First-principles data

Formula & Space group & System & Functional & Remark & Result \\
\hline
gas-phase dissociation GeMe3(CF3) → GeMe2(CF3) + CH3 & - & - & PBE0-D3(BJ)//ωB97X-D3(BJ) & not checked against measurements & BDE(0 K) 3.39 eV \\
gaseous Si(nPr)⁻ & - & anion of: propylsilicon & ωB97M-V//ωB97X-D3(BJ) & - & GS spin multiplicity 3 \\
Ta$_2$Si & I4/mcm & jump of one host Ta atom into a neighboring Ta vacancy, jump distance 2.94 Å, fractional displacement (-0.17, 0.17, 0.5) & RPBE + a wind-force scattering model & the same calculation in r2SCAN missed its lab check; the calculated sign isn't robust; its sign is often wrong in transition metals & wind effective valence times resistivity, K, with the current parallel to the atomic jump (negative sign for a wind force along the electron flow) 8 micro-ohm cm \\
the aqueous cleavage of the Sn-O bond of Sn(OH)3-OSn(OH)3 (a cluster model of SnO2) by oxalic acid & - & 3 further explicit waters, etchant at 1 mol/L, a path on which the metal first binds the new group & LC-ωPBE-D3(BJ)/SMD//B3LYP-D4 & this method missed its lab check; rough, as its top isn't a saddle; the metal has fewer neighbors than in many solids, so may react far more easily than its film; the metal may hold too few waters; ωB97M-V's barriers on metals are below measured ones; forms with a further bridge, which can be much lower, were left out & Gibbs free energy barrier at 25 °C (largest rise from the reactants or any preceding minimum) 60.0 kJ mol⁻¹; base-10 logarithm of the per-bond Eyring rate in s⁻¹ at 25 °C and an etchant concentration of 1 mol L⁻¹ 2.3 \\
gaseous CaCl & - & name: calcium monochloride & binary-encounter-Bethe (BEB) theory on Hartree-Fock orbitals with an ωB97M-V threshold & not checked against measurements & maximum total EI cross section 8.35 Å²; electron ionization (EI) cross-section peak energy 45 eV \\
amorphous 4:1:1 indium-gallium-zinc oxide & - & O atom (neighbours Ga at 1.82 Å (which has 4 O), Zn at 1.85 Å (4 O), In at 2.22 Å (4 O); 3.37 Å from the defect) at an O vacancy (charge 0; the missing O was bonded to 3 In and 1 Ga; nearest metals Ga at 1.5 Å, In at 1.8 Å, In at 2.3 Å, In at 2.8 Å and In at 3.8 Å) & r2SCAN with half a core hole & such values missed their lab check; a learned potential made the glass & O K-edge onset energy relative to that of the same atom in the defect-free cell -0.40 eV; O K-edge XAS spectral centroid relative to that of the same atom in the absence of the defect -0.02 eV \\
N_O in amorphous In-Ga oxide (In:Ga = 3:1) & - & site-averaged value & HSE06 (relaxed in HSE06) & a learned potential made the glass; not checked against measurements, and a related check on crystals missed & (0/1+) thermodynamic transition level below the conduction band edge 0.30 eV; (1-/0) thermodynamic transition level below the conduction band edge 0.68 eV; (1-/1+) thermodynamic transition level above the valence band edge 1.82 eV; (0/1+) thermodynamic transition level above the valence band edge 2.03 eV; (1-/0) thermodynamic transition level above the valence band edge 1.65 eV \\
Si(111):H & - & reaction GeH2(g) + H* → GeH3* (insertion in a surface bond) at a surface Si atom, slab area 1.15 nm² per cell & r2SCAN+rVV10 & - & change in outward electric dipole moment per cell on forming the activated complex from the unreacted surface -0.04 e Å; Hirshfeld net atomic charge of the reacting silicon in the activated complex 0.06 e; Hirshfeld net atomic charge of the reacting hydrogen in the activated complex -0.05 e; Hirshfeld net atomic charge of the reacting germanium in the activated complex 0.10 e; change in the cell's outward dipole (with the products adsorbed, from the surface before the step) -0.01 e Å \\
monoclinic Ga$_2$O$_3$ & - & Mo substituting for Ga (MoGa), charge +3, on the Ga site with 4 O at 1.84 to 1.87 Å, atom: O with 1 Mo at 1.75 Å and 2 Ga at 2.20 to 2.21 Å, 1.8 Å from the defect & HSE06 ΔSCF on r2SCAN geometries & such values missed their lab check & O 1s binding energy shift with respect to the corresponding site in the pristine bulk 2.65 eV; O 1s core-level shift with respect to the site-averaged pristine bulk value 2.42 eV \\
AlAs & F-43m & slip by 1/6[11-2] on (111), glide set, 3% normal compression of the slip plane, enthalpy-type fault energy at the fixed normal stress this strain produces & LDA on r2SCAN geometries & not checked against measurements & unstable stacking fault energy γ$_{usf}$ with relaxation only normal to the slip plane 1464 mJ/m²; GSFE at full slip (normal relaxation only) 30.8 mJ/m² \\
CH3CH2CH2CH3 adsorbed on Mo(110) & - & - & rev-vdW-DF2 & this method missed its lab check on binding energies & harmonic Gibbs free energy of adsorption at 10 Pa and 200 °C 0.62 eV; harmonic Gibbs free energy of adsorption at 10 Pa and 300 °C 0.85 eV; harmonic Gibbs free energy of adsorption at 10 Pa and 400 °C 1.07 eV \\
Ru-for-S substitution in a freestanding 2H-phase WS$_2$ monolayer & - & - & rev-vdW-DF2 & not checked against measurements & formation energy when neutral (from hcp Ru and α-S) 5.12 eV \\
amorphous 2:2:1 indium-gallium-zinc oxide & - & Zn atom (bonded to 4 O; 2.75 Å from the defect) at interstitial H (charge -1; as a hydroxyl; nearest metals Zn at 2.5 Å, In at 2.7 Å, Zn at 2.7 Å, In at 3.0 Å and Ga at 3.1 Å) & LAK on r2SCAN geometries & such values missed their lab check; a learned potential made the glass; metals trap two of the electrons, and in HSE06 such forms are almost never as stable as charge +1 & zinc-67 quadrupolar coupling C_Q 13.6 MHz \\
Ni & Fm-3m & H trapped at a vacancy, ferromagnetic state, H–Ni coordination number 5 & RPBE & - & interstitial H–vacancy binding energy without zero-point correction (positive = attractive) 0.24 eV; vacancy trapping energy of interstitial hydrogen with zero-point correction (positive when trapping is favorable) 0.25 eV \\
a single Hf adatom on Cu(100) & - & - & transition-state theory on RPBE with r2SCAN+rVV10's prefactor & the same calculation in r2SCAN+rVV10 missed its lab check on barriers; the prefactor is assumed, and may be tenfold off & rate constant k$_{ex}$(25 °C) per path for exchange with a surface atom 840 s⁻¹; rate constant k$_{ex}$(100 °C) per path for exchange with a surface atom 63000 s⁻¹; rate constant k$_{ex}$(250 °C) per path for exchange with a surface atom 8.7e+06 s⁻¹; rate constant k$_{ex}$(400 °C) per path for exchange with a surface atom 1.3e+08 s⁻¹ \\
freestanding (110)-oriented film of GeO$_2$ in the α-PbO$_2$ structure (Pbcn, 5 cation layers thick) & - & indices based on a 4.3 × 5.3 × 4.8 Å unit cell, bare surfaces & one-shot HSE06 on r2SCAN+rVV10 orbitals and geometries & not checked against measurements; the k-mesh can miss a band edge & E$_{vac}$ − E$_{CBM}$(bulk) averaged over both faces 5.24 eV \\
Ge-H oxidation in GeH(SiH$_3$)$_2$-H (SiGe model cluster) by CH3COOOH(aq) & - & concerted oxidation with 3 additional explicit waters, etchant concentration 1 mol L⁻¹ & LC-ωPBE-D3(BJ)/SMD//B3LYP-D4 & this method missed its lab check; B3LYP-D4 and ωB97M-V disagree, so the saddle may be misplaced; ωB97M-V's barriers for Ge and SiGe are far above those from measured etch rates & Gibbs free energy barrier at 25 °C (largest rise from the reactants or any preceding minimum) 151.5 kJ mol⁻¹; base-10 logarithm of the per-bond Eyring rate in s⁻¹ at 25 °C and an etchant concentration of 1 mol L⁻¹ -13.7 \\
amorphous 10:1:1 indium-gallium-zinc oxide & - & In atom (bonded to 6 O at 2.09 to 2.28 Å), defect-free, melt-quenched sample 4 & DFT-r2SCAN & such values missed their lab check, which had only other elements; a learned potential made the glass & ¹¹⁵In NMR quadrupolar coupling parameter C_Q 187 MHz; η$_Q$ 0.63 \\
amorphous In-Zn-O with In:Zn = 1:5 & - & Zn atom (bonded to 4 O; 3.19 Å from the defect) at an O vacancy holding one H (charge +1; as H on metal; the missing O was bonded to 1 In and 3 Zn; nearest metals Zn at 1.9 Å, Zn at 2.0 Å, In at 2.4 Å, Zn at 2.8 Å and Zn at 3.1 Å) & HSE06 on r2SCAN geometries & such values missed their lab check; a learned potential made the glass & zinc-67 quadrupolar coupling C_Q 16.4 MHz \\
adsorbate-free Ru(0001) & - & C atom (bonded to 3 H and C; one of 2 alike) of intact adsorbed tricarbonyl(2,3-dimethylbutadiene)ruthenium, 0.99 nm⁻² coverage & r2SCAN ΔSCF on r2SCAN+rVV10 geometries & not checked against measurements; at best metastable, as a reacted form is lower; the hole is probably overscreened in this small cell; a charge-transfer final state, so the main line may lie higher & core-level C 1s binding-energy shift (relative to C bonded to 3 H and C in gaseous Ru(dmbd)(CO)3, after adding the adsorbate-free surface's work function) -0.91 eV; final-state (screening) part of the C 1s shift (relative to C bonded to 3 H and C in gaseous Ru(dmbd)(CO)3, after adding the adsorbate-free surface's work function) -1.45 eV \\
the gas-phase reaction ZrCp2Me2 + HF → ZrCp2MeF + CH4 & - & - & ωB97M(2)//PBE0-D3(BJ) & not checked against measurements; the reactants first form a complex; the barrier from the reactants' complex may be much higher & ΔH‡ (298 K), one step, relative to separated reactants -5.5 kJ mol⁻¹ \\
the Σ43 (335)[1-10] symmetric tilt grain boundary in fcc Ag & - & - & LAK + Landauer transport & the same calculation in r2SCAN missed its lab check; a lower structure may exist; may depend on the cell's size & specific resistance (resistance × area) 0.118 fΩ m²; electron reflection coefficient R (mean) 9.26 %; area-normalized Landauer conductance 0.7872 ×10¹⁵ S/m² \\
amorphous Si$_3$N$_4$, surface groups: 4.3 NH$_2$/nm² + 4.3 NH/nm² & - & reaction [C4H10O3Si]H* + HfCl4 → [C4H10O3Si]HfCl3* + HCl at a full inhibitor layer of butyltrihydroxysilane (bound by Si(nBu)(OH)3 + NH2* → SiC4H11O3* + NH3; 3.4 per nm²), less one molecule per cell,, simulation cell cross-section 1.16 nm² & HSE06-D3(BJ)//r2SCAN+rVV10 & not checked against measurements; its edge-sharing tetrahedra may be unusually reactive; one patch of a glass that a learned potential made; the reference layer relaxed to a lower form; the slab has a lower form & energy change of reaction from isolated reactants to adsorbed products -0.93 eV; overall energy change of reaction from isolated reactants to isolated products -0.60 eV \\
gas-phase reaction Ge(SiMe3)Cl3 → GeCl3 + SiMe3 & - & - & a collision-limit estimate on r2SCAN-D4//PBE0-D3(BJ) & not checked against measurements & log10(k∞,max/s⁻¹) at 200 °C -14.3; log10(k∞,max/s⁻¹) at 300 °C -8.4; log10(k∞,max/s⁻¹) at 400 °C -4.2 \\
CH$_3$CHCHC(a) → CH$_2$CHCHC(a) + H(a) on the Al-terminated (001) face of θ-CuAl$_2$ & - & - & harmonic transition-state theory on r2SCAN+rVV10//rev-vdW-DF2 & the same calculation in rev-vdW-DF2 missed its lab check on barriers & lg(k$_{fwd}$/s⁻¹) at 200 °C 0.2; lg(k$_{fwd}$/s⁻¹) at 300 °C 2.5; lg(k$_{fwd}$/s⁻¹) at 400 °C 4.1; log10 of the site-normalized backward rate constant in s⁻¹ at unit coverages, 300 °C 4.5 \\
InP & - & Zr substituting for In (ZrIn), [defect] = 1×10²⁰ cm⁻³, q = +1, ignoring scattering from mobile carriers & r2SCAN + T-matrix and Boltzmann transport & this method missed its lab check on dopants that give free carriers; the defect's scattering is probably a little low & phononic thermal conductivity k$_{ph}$ at 200 K 42.5 W m⁻¹ K⁻¹; phononic thermal conductivity k$_{ph}$ at 400 K 24.0 W m⁻¹ K⁻¹; phononic thermal conductivity k$_{ph}$ at 600 K 16.4 W m⁻¹ K⁻¹ \\
C-type Y$_2$O$_3$ & - & Au interstitial (Au$_\text{i}$) & DD-RSH-CAM & a lower state may be missing; the carriers may be the host's own; a further charge may be stable; the guest may have taken a host atom's site; this method missed its lab check & minimum stable charge state -1 e \\
gas-phase abstraction Ru(cymene)(tmm) + OH → Ru(cyclo[C(CH(CH2)(CH3))CHCHC(CH3)CHCH])(tmm) + H2O & - & cymene: p-cymene, tmm: trimethylenemethane & PW6B95-D3(BJ)//ωB97X-D3(BJ) & the same calculation in ωB97M-V missed its lab check on activation energies & ΔH‡ (298 K, doublet path, vs. separated reactants) -16.7 kJ mol⁻¹ \\
gaseous In(acac)3 & - & name: tris(acetylacetonato)indium & ωB97M-V//ωB97X-D3(BJ) & not checked against measurements & vertical ionization energy 8.23 eV; adiabatic IE 7.55 eV; adiabatic electron affinity 0.16 eV; anion vertical detachment energy 0.64 eV \\
post-reaction complex for the gas-phase ligand metathesis GaF$_3$ + TiCl$_4$ → GaClF$_2$ + TiCl$_3$F & - & singlet state & r2SCAN-D4//ωB97X-D3(BJ) & not checked against measurements & relative enthalpy at 298 K (vs. separated reactants) -165.8 kJ mol⁻¹ \\
c-BAs & - & In substituting for B (InB), neutral, defect concentration 1 × 10²⁰ cm⁻³ & HSE06 (partly with r2SCAN force constants) + T-matrix and Boltzmann transport & the same calculation in r2SCAN missed its lab check; from a small supercell, whose images affect the defect strongly & mean inverse phonon lifetime at 1.5 THz from the defect mass difference alone 0.52 ns⁻¹; mean inverse phonon lifetime at 2 THz from the defect mass difference alone 2.1 ns⁻¹; mean inverse phonon lifetime at 3 THz from the defect mass difference alone 28 ns⁻¹; mean inverse phonon lifetime at 4 THz from the defect mass difference alone 130 ns⁻¹; mean inverse phonon lifetime at 6 THz from the defect mass difference alone 36 ns⁻¹; mean inverse phonon lifetime at 8 THz from the defect mass difference alone 43 ns⁻¹ \\
gas-phase DEA channel NbF$_5$(PH$_3$) + e⁻ → NbF$_5$⁻ + PH$_3$ & - & - & PBE0-D3(BJ)//ωB97X-D3(BJ) & not checked against measurements & thermodynamic threshold energy at 0 K -1.31 eV \\